CH4 adsorbed on β-Si3N4(0001) with 6.0 NH2 and 6.0 NH per nm², coverage 0.67 per nm², intact
functional: RPBE-D3//r2SCAN+rVV10
remark: not checked against measurements
adsorption energy (negative if bound): -0.15 eV

NH3 adsorbed on Si-terminated C49-TiSi2(021) (axes a < c < b)
functional: RPBE//rev-vdW-DF2
remark: the same calculation in rev-vdW-DF2 missed its lab check
adsorption energy (negative if bound): -0.29 eV

BuNH2 adsorbed on TiN(111), with a full layer of O in the places of the next N, coverage 1.08 × 10¹⁴ cm⁻², molecular state
functional: r2SCAN+rVV10
remark: not checked against measurements; an idealized termination; a bond of the surface opens
adsorption energy (negative if bound): -1.13 eV

N2O adsorbed on amorphous Al2O3 with 7.2 OH per nm², coverage 0.90 per nm², intact
functional: r2SCAN+rVV10
remark: not checked against measurements; one small patch, and a learned potential made the glass; the surface is metastable, as it has a lower form
adsorption energy (negative if bound): -0.49 eV

hydroxylated monoclinic ZrO2(-111) (4.5 bridging OH per nm²) with adsorbed O3, coverage 0.75 × 10¹⁴ cm⁻², molecular state
functional: HSE06-D3//r2SCAN+rVV10
remark: not checked against measurements
adsorption energy (negative if bound): -0.61 eV

HMe-amd adsorbed on Ni(111), HMe-amd: N,N'-dimethylacetamidine
functional: rev-vdW-DF2
remark: this method missed its lab check
adsorption energy (negative if bound): -1.62 eV
formation energy (against CH4(g), NH3(g) and H2(g)): 2.92 eV

HI adsorbed on Si(111), with one H on each top Si atom, coverage 0.87 per nm², intact
functional: r2SCAN+rVV10
remark: not checked against measurements
adsorption energy (negative if bound): -0.13 eV

Hf(NMe2)4 adsorbed on Si0.5Ge0.5(100)-(2×1), with one Cl on each dimer atom, coverage 0.82 × 10¹⁴ cm⁻², molecular state
functional: ωB97M-V//r2SCAN+rVV10
remark: not checked against measurements; one random arrangement of the alloy; at best metastable, as a reacted form is lower in r2SCAN+rVV10
adsorption energy (negative if bound): -0.95 eV

Zr(NEtMe)4 adsorbed on amorphous SiO2 with 4.1 Si-CH3 per nm², coverage 0.69 × 10¹⁴ cm⁻², molecular state
functional: RPBE-D3//r2SCAN+rVV10
remark: not checked against measurements; one small patch, and a learned potential made the glass
adsorption energy (negative if bound): -0.91 eV

HI adsorbed on Ru(0001) already carrying 7.9 Cl adatoms per square nanometre, cell cross-section 1.02 nm^2
functional: RPBE//rev-vdW-DF2
remark: the same calculation in rev-vdW-DF2 missed its lab check on clean surfaces; an adsorbed state may be short-lived
adsorption energy (negative if bound): 0.10 eV

adsorbed CH3OH on Mo(110) with preadsorbed CH2CHCH2 at 2.7 per nm², cell cross-section 1.12 nm^2
functional: RPBE//rev-vdW-DF2
remark: the same calculation in rev-vdW-DF2 missed its lab check on clean surfaces
adsorption energy (negative if bound): 0.03 eV
change in adsorption energy from the clean surface (positive if weaker): 0.30 eV

Si2H6 adsorbed on θ-TaN(0001), with a full layer of NH in the places of the next N, coverage 1.12 per nm², intact
functional: vdW-DF2
remark: not checked against measurements; an idealized termination
adsorption energy (negative if bound): -0.31 eV

AlCl3 adsorbed on hydroxylated tetragonal SrTiO3(001), SrO-terminated, with 3.3 OH bridging two Sr and 3.3 lattice OH per nm², coverage 0.83 × 10¹⁴ cm⁻², molecular state
functional: r2SCAN+rVV10
remark: not checked against measurements; the real surface's reconstruction is left out; counts from the monomer, though the vapour can be largely dimers; the surface is metastable, as it has a lower form
adsorption energy (negative if bound): -4.32 eV

adsorbed CH4 on Rh(111) with preadsorbed CH3 at 6.0 per nm², cell cross-section 1.01 nm^2
functional: RPBE//rev-vdW-DF2
remark: the same calculation in rev-vdW-DF2 missed its lab check on clean surfaces; the search may have missed a lower arrangement of the layer
adsorption energy (negative if bound): 0.21 eV
change in adsorption energy from the clean surface (positive if weaker): 0.10 eV

NH3 adsorbed on zinc-blende ZnS(110), with one H2S for each top Zn, a third of them split into SH and H, coverage 0.82 × 10¹⁴ cm⁻², molecular state
functional: rev-vdW-DF2//r2SCAN+rVV10
remark: not checked against measurements; the surface is metastable, as it has a lower form; at best metastable, as a reacted form is lower in r2SCAN+rVV10
adsorption energy (negative if bound): -0.45 eV

atomic F adsorbed on a free monolayer of h-BN, coverage 0.74 per nm²
functional: HSE06-D3//r2SCAN+rVV10
remark: not checked against measurements; the gap nearly closes, so it's sensitive to the cell and method
adsorption energy (negative if bound): -1.17 eV
adsorption energy (against half a free F2 molecule): -0.39 eV

SiI4 on the silicon-terminated PtSi(011) surface, Miller index referred to axes b < a < c
functional: optB88-vdW//rev-vdW-DF2
remark: the same calculation in rev-vdW-DF2 missed its lab check; a pose with a barely broken bond is lower; some starts fell apart, so it may be short-lived
adsorption energy (negative if bound): -0.84 eV
formation energy (against HI(g), SiH4(g) and H2(g)): -3.58 eV

TiI4 on unpassivated NiAl(110), coverage 1.08 × 10¹⁴ cm⁻², molecular state
functional: r2SCAN+rVV10
remark: this method missed its lab check; at best metastable, as a reacted form is lower in r2SCAN+rVV10
adsorption energy (negative if bound): -2.21 eV

SiH4 adsorbed on an amorphous HfO2 surface carrying 6.7 F per nm², coverage 0.84 × 10¹⁴ cm⁻², molecular state
functional: r2SCAN+rVV10
remark: not checked against measurements; one small patch, and a learned potential made the glass; the surface is metastable, as it has a lower form
adsorption energy (negative if bound): -0.48 eV

HCl on a free-standing MoSe2 monolayer, coverage 0.66 × 10¹⁴ cm⁻², molecular state
functional: RPBE-D3//r2SCAN+rVV10
remark: not checked against measurements
adsorption energy (negative if bound): -0.19 eV

Al(N(CH3)2)(CH3)2(ads) on Al3Ta(110) with outermost Al layer
functional: optB88-vdW//rev-vdW-DF2
remark: the same calculation in rev-vdW-DF2 missed its lab check; some starts fell apart, so it may be short-lived
adsorption energy (negative if bound): -1.95 eV
formation energy (against Al(s), CH4(g), NH3(g) and H2(g)): 0.66 eV

trifluoroacetylacetone (enol) adsorbed on bare NiSi(010), in the setting Pnma, whose b is the shortest axis, coverage 0.89 × 10¹⁴ cm⁻², molecular state
functional: vdW-DF2
remark: not checked against measurements; the thin slab distorts; the surface is metastable, as it has a lower form
adsorption energy (negative if bound): -1.44 eV

SiMe4 adsorbed on 4H-SiC(0001), with one OH on each top Si atom, coverage 1.02 × 10¹⁴ cm⁻², molecular state
functional: RPBE-D3//r2SCAN+rVV10
remark: not checked against measurements; an idealized termination
adsorption energy (negative if bound): -0.37 eV

Hhfac adsorbed on Ir(111), Hhfac: hexafluoroacetylacetone (enol)
functional: optB88-vdW//rev-vdW-DF2
remark: the same calculation in rev-vdW-DF2 missed its lab check
adsorption energy (negative if bound): -1.73 eV
formation energy (against H2O(g), CH4(g), HF(g) and H2(g)): 7.81 eV